Q: What does r2SCAN+rVV10 give for La6Bi5Te (space group C2/m)?
A: The mean energy of the filled bismuth 6p states measured from the Fermi level is -2.18 eV, the number of electrons in occupied 5s states per Te atom is 1.6, the mean energy of the filled tellurium 5s states measured from the Fermi level is -11.94 eV, the number of electrons in occupied 5p states per Te atom is 4.5 and the mean energy of the filled tellurium 5p states measured from the Fermi level is -3.71 eV.